DFT results

crystal	case	functional	remark	core-level Zn 2p binding-energy shift (relative to its element's mean in the defect-free film) [eV]
amorphous InGaZnO$_{4}$	Zn atom (with a share of the trapped electrons; neighbours O at 2.05, 2.07 and 2.09 Å; nearest metal Ga at 2.49 Å; 3.54 Å from the defect) at an O vacancy (charge 0; the missing O was bonded to 2 Ga and 1 Zn; nearest metals Ga at 2.3 Å, Zn at 2.7 Å, Ga at 3.1 Å, Ga at 3.2 Å and Zn at 3.5 Å)	HSE06 ΔSCF on r2SCAN geometries	not checked against measurements; a learned potential made the glass; includes a lasting rearrangement of the glass	0.05